With r²SCAN, we obtain for RbGa3Br8 (#12) a r2SCAN E_g w/o SOC of 3.47 eV.
With r²SCAN, we obtain for C14H30O22S2Zn (P-1) a r2SCAN E_g w/o SOC of 3.07 eV.
With r²SCAN, we obtain for CuHgSCl (#55) a r2SCAN E_g w/o SOC of 0.77 eV. Measurements on CuHgSCl (orthorhombic) find a band gap of 1.52 eV (298 K).
Calculations on Ba3SrMg2Si4O14 (#8) with r²SCAN yield a r2SCAN E_g w/o SOC of 5.22 eV.
With r²SCAN, we obtain for FrKSnO3 (#15) a r2SCAN E_g w/o SOC of 2.51 eV.
With r²SCAN, we obtain for Cs3Rb2CeF9 (P-3m1) a r2SCAN E_g w/o SOC of 1.91 eV.
Calculations on YAuO2 (#194) with r²SCAN yield a r2SCAN E_g w/o SOC of 3.07 eV.
With r²SCAN, we obtain for Sr3TeO6 (#148) a r2SCAN E_g w/o SOC of 4.11 eV.